Task: estimate the r2SCAN meta-GGA result for Cs6PbSe4 in P63mc.
Answer: ion-clamped dielectric constant 4.15

Task: estimate the r²SCANh result for wolframite-type scandium tantalate.
Answer: ion-clamped dielectric constant 4.42, frequency of the softest optical mode at the Brillouin-zone center 118 1/cm and maximum zone-center phonon frequency with LO-TO splitting 849 1/cm

Experiment gives ZnSiAs2 (I-42d) an electronic permittivity of 10.308 (in the basal plane).
Task: estimate the r2SCAN meta-GGA result for chalcopyrite ZnSiAs2 in I-42d.
Answer: ion-clamped dielectric constant 10.98, frequency of the softest optical mode at the Brillouin-zone center 81 1/cm and maximum zone-center phonon frequency with LO-TO splitting 409 1/cm

Task: estimate the PBEsol+U, on the structure from r²SCAN+rVV10 result for Cd3MnTe4 in Pmm2.
Answer: ion-clamped dielectric constant 8.22

Task: estimate the HSE06 hybrid DFT result for ErAgW2O8 in C2/m, No. 12.
Answer: ion-clamped dielectric constant 4.15, frequency of the softest optical mode at the Brillouin-zone center 28 1/cm and maximum zone-center phonon frequency with LO-TO splitting 985 1/cm

Q: What does HSE06 hybrid DFT give for Sr2Ta2O7 (strontium pyrotantalate) in Cmcm, No. 63?
A: The ion-clamped dielectric constant is 3.89, the frequency of the softest optical mode at the Brillouin-zone center is 25 1/cm and the maximum zone-center phonon frequency with LO-TO splitting is 891 1/cm.

Task: estimate the r2SCAN meta-GGA result for Sr3(BO3)2 in R-3c.
Answer: ion-clamped dielectric constant 2.94, frequency of the softest optical mode at the Brillouin-zone center 47 1/cm and maximum zone-center phonon frequency with LO-TO splitting 1332 1/cm

When Dy2O3 (Ia-3) is measured, the electronic permittivity is 3.42 (optical region, evaporated thin film).
Q: What does PBE0 give for Dy2O3 (dysprosium oxide) in Ia-3, No. 206?
A: The ion-clamped dielectric constant is 3.58, the frequency of the softest optical mode at the Brillouin-zone center is 84 1/cm and the maximum zone-center phonon frequency with LO-TO splitting is 610 1/cm.

Q: What does r²SCAN0 give for Pb2O(SO4) (monobasic lead sulfate) in C2/m, No. 12?
A: The ion-clamped dielectric constant is 3.53, the frequency of the softest optical mode at the Brillouin-zone center is 36 1/cm and the maximum zone-center phonon frequency with LO-TO splitting is 1225 1/cm.

Task: estimate the r2SCAN meta-GGA result for Cd2Ta2O7 in Fd-3m.
Answer: ion-clamped dielectric constant 5.15, frequency of the softest optical mode at the Brillouin-zone center 42 1/cm and maximum zone-center phonon frequency with LO-TO splitting 921 1/cm

Q: What does r2SCAN meta-GGA give for Sr3Si9B36C in R3m, No. 160?
A: The ion-clamped dielectric constant is 8.72, the frequency of the softest optical mode at the Brillouin-zone center is 138 1/cm, the maximum zone-center phonon frequency with LO-TO splitting is 1026 1/cm and the mean infrared-active phonon frequency is 217 1/cm.

Q: What does r²SCAN0 give for BaZnO2 in P3121?
A: The ion-clamped dielectric constant is 3.45, the frequency of the softest optical mode at the Brillouin-zone center is 79 1/cm and the maximum zone-center phonon frequency with LO-TO splitting is 657 1/cm.

Q: What does r²SCANh give for Ba8In8O19 in Cm?
A: The ion-clamped dielectric constant is 4.14, the frequency of the softest optical mode at the Brillouin-zone center is 56 1/cm and the maximum zone-center phonon frequency with LO-TO splitting is 665 1/cm.

Q: What does r2SCAN meta-GGA give for ordered ZrSe1.5S1.5 in Pm, No. 6?
A: The ion-clamped dielectric constant is 7.91.

Q: What does HSE06, on the structure from r²SCAN+U give for CrSnSbO6 in P42nm, No. 102?
A: The ion-clamped dielectric constant is 4.20.

Task: estimate the r2SCAN meta-GGA result for Ca2Ge3O8 in C2/m, No. 12.
Answer: ion-clamped dielectric constant 3.41, frequency of the softest optical mode at the Brillouin-zone center 130 1/cm and maximum zone-center phonon frequency with LO-TO splitting 743 1/cm

Q: What does r2SCAN meta-GGA give for wurtzite-stannite copper cadmium germanium sulfide in Pmn21, No. 31?
A: The ion-clamped dielectric constant is 7.82, the min. optical phonon freq. is 49 1/cm, the maximum zone-center phonon frequency with LO-TO splitting is 396 1/cm, the maximum refractive index n over all polarization directions is 2.85 and the mean Born dynamical charge on Ge is 2.82 e.

Task: estimate the HSE06, on the structure from r²SCAN+U result for FeTiO3 (iron(II) titanate) in P-1, No. 2.
Answer: ion-clamped dielectric constant 5.27

Task: estimate the r2SCAN meta-GGA result for alpha-zinc pyrovanadate.
Answer: ion-clamped dielectric constant 4.15, frequency of the softest optical mode at the Brillouin-zone center 73 1/cm and maximum zone-center phonon frequency with LO-TO splitting 997 1/cm

Task: estimate the r²SCANh result for BaNb6O16 in Amm2, No. 38.
Answer: ion-clamped dielectric constant 5.37, frequency of the softest optical mode at the Brillouin-zone center -253 1/cm and maximum zone-center phonon frequency with LO-TO splitting 964 1/cm

Q: What does r²SCANh give for BaAl(BO3)F2 (BABF) in P-62c, No. 190?
A: The ion-clamped dielectric constant is 2.62, the frequency of the softest optical mode at the Brillouin-zone center is 81 1/cm and the maximum zone-center phonon frequency with LO-TO splitting is 1400 1/cm.

Q: What does HSE06, on the structure from r²SCAN+U give for Cu4Mg2V6O21 in P1?
A: The ion-clamped dielectric constant is 3.79.

Q: What does r²SCANh give for CsBa2Ta3O10 in P4/mmm, No. 123?
A: The ion-clamped dielectric constant is 3.89, the frequency of the softest optical mode at the Brillouin-zone center is 44 1/cm and the maximum zone-center phonon frequency with LO-TO splitting is 965 1/cm.

Q: What does HSEsol give for chalcopyrite magnesium germanium arsenide?
A: The ion-clamped dielectric constant is 9.53, the frequency of the softest optical mode at the Brillouin-zone center is 74 1/cm and the maximum zone-center phonon frequency with LO-TO splitting is 329 1/cm.